Computed values

| Crystal | Symmetry | Case | Theory | Stabilisation energy of the self-trapped state [eV] | Energy level below the conduction band minimum [eV] | Lattice distortion energy [eV] | Activation energy for hopping [eV] |
|---|---|---|---|---|---|---|---|
| Sm(SeO3)Cl | Pnma, #62 | small electron polaron | DFT-r2SCAN | 1.70 | 3.95 | 2.25 | 0.83 |